Computed values

[hybrid DFT (HSE06)] MgCdZn2S4 in Cm, +0.8% biaxial strain in the (001) plane: calculated smallest direct gap = 3.062 eV
[N12-SX] trigonal LiTlS in P3m1: calculated smallest direct gap = 2.706 eV